DFT results

C6H6S6 in No. 14 was studied in optPBE-vdW, where its theoretical smallest direct gap equals 2.320 eV.
In2ZrCl6 in P-31m was studied in hybrid DFT (HSE06), where its theoretical smallest direct gap equals 3.009 eV.
Within r2SCAN0+SOC, ZnKP in No. 187 (at the lattice parameters of RbZnP) is found to have a theoretical smallest direct gap of 2.051 eV.
Within DD-r2SCANH, TaLaBa2O6 in No. 148 is found to have a theoretical smallest direct gap of 6.033 eV.
corundum-type In2O3 in R-3c (+0.75% shear strain between [0001] and [1-100]) was studied in hybrid DFT (HSE06), where its theoretical smallest direct gap equals 2.765 eV, its energy relative to the unstrained cell equals 0.153 meV/atom and its shear stress equals 0.502 GPa. As measured, unstrained In2O3 (cubic, Ia-3) has a band gap of 2.8 eV.
Within hybrid DFT (HSE06), NiSrSO6 in No. 149 is found to have a theoretical smallest direct gap of 3.099 eV.
BaYLiS3 in P21/m was studied in evGW0@r2SCAN, where its theoretical smallest direct gap equals 3.323 eV.
MgZnS2 in Pmc21 was studied in MS2, where its theoretical smallest direct gap equals 3.172 eV.